Q: What does LDA give for RbKSrCaSb2 (space group Pmm2) (remark: doubtful: it includes the strain energy of another functional's geometry)?
A: The energy of mixing ΔE_mix (reference states: RbKCa2Sb2 and RbKSr2Sb2, both in space group P4mm) is 10.29 meV atom⁻¹.